{"formula": "monoclinic SnHfNb2S8", "sg": "P2/m", "case": "Sn_Nb^{×} center (site 1 of 2), 24-atom supercell", "xc": "r2SCAN+D3(BJ)", "DOS within ~0.4 eV of EF [states/eV per atom]": 0.369}
{"formula": "tetragonal Pt3CuAl2", "sg": "P4/mmm", "case": "Zn_Cu center, on 1 of 4 sublattice sites", "xc": "hybrid DFT (HSE06)", "DOS within ~0.4 eV of EF [states/eV per atom]": 0.237}